Computed values

Q: What does HSE06+BSE give for AlBN$_{2}$ in P3m1, #156 (+4.5% shear strain between [11-20] and [1-100])?
A: The refractive index at 589 nm including excitonic effects is 2.287.